We ran MS-PBEl on a (110)-oriented L21 InPd2Zr surface (thickness t = 6.9 Å) and found that its work function is 3.85 eV.
When Hf-site Cd (CdHf) (4-fold site) in tetragonal Hf3Si2 (P4/mbm) (16.7% Cd substitution) is calculated with r²SCAN+rVV10, the average DOS within approximately ±0.4 eV of the Fermi level is 0.384 states/eV per atom.
We ran PBEsol on a (10-10)-oriented hexagonal Al3Hf3Pd2Rh surface (P-62m) (thickness t = 18.6 Å) and found that its surface energy σ is 2.18 J/m2.
When a (001)-oriented orthorhombic Ge6TaZr2 surface (C222) (thickness t = 13.9 Å) is calculated with PBEsol, the surface energy σ is 1.69 J/m2.